According to r2SCAN meta-GGA, oxygen vacancy near the a-SiO2/a-InGaZnO4 interface (2.2 Å from interface 2 in a-InGaZnO4, coordinated by 1 Ga and 2 Zn) (remark: one site in one model; one charge is only metastable; the glass itself may hold the carrier; the defect moves or rebonds away from this site; not converged with the cell's size; an unsure charge correction; a lower structure may be missing; the same calculation in HSE06 missed its lab check) has a (+2/+1) charge transition level above the a-InGaZnO4 VBM of 2.16 eV and a (+2/0) charge transition level above the a-InGaZnO4 VBM of 1.66 eV.